First-principles data

formula	space group	system	functional	remark	result
ZnSnGePAs	P1	-	PET-OMAD-S (machine-learned potential)	-	cell volume per atom 21.4 A^3/atom
SrAg4	I4/mmm	-	AM05	-	cell volume per atom 22.7 A^3/atom
ordered Al0.75Ga0.25O	C2	(001) plane strained biaxially by +2%	MS2	doubtful	electron effective mass 0.92 m_0
SrZnO2	P4/mmm	-	v2-sregTM	-	N(E) within ~0.2 eV of EF 0.087 states/eV per atom